crystal, space group, system, functional, remark, result
GaInP2, Cm, -, DFT (PBEsol), -, a-axis length 6.915 Å; b-axis lattice constant 12.02 Å; c-axis lattice parameter 6.902 Å; ρ 4.532 g/cm^3; avg. NN distance rNN 2.400 Å; conventional unit cell angle β 109.1 °
Ge3C, P3m1, -, PET-OMat-S (machine-learned potential), without LO-TO splitting, ω_max(Γ) 572 cm-1
MoTi, C2/m, +1.5% uniaxial strain parallel to [001], BLYP, -, density of states within about 0.2 eV of the Fermi energy 1.327 states/eV per atom
Ga2Al2PSb3, Amm2, P = 1 GPa, PW91, -, computed minimum direct band gap 0.163 eV
zinc tin nitride, R-3m, -, PET-OMAD-S+D3(BJ) (machine-learned potential), -, min. optical phonon freq. at Γ (imag. as negative) 111.4 cm-1
PbGeZrTiO6, Pmm2, -, HSE03, -, computed minimum direct band gap 3.834 eV
PbHfSi4N8, Pm, -, DFT (PBEsol), -, ρ 5.893 g/cm^3; avg. NN distance rNN 1.785 Å; a-axis length 7.729 Å; b-axis lattice constant 3.078 Å; c-axis lattice parameter 7.949 Å; conventional unit cell angle β 114.6 °
LiCuCl2, P4/mmm, -, optB88-vdW, -, heat of formation -1.3 eV per atom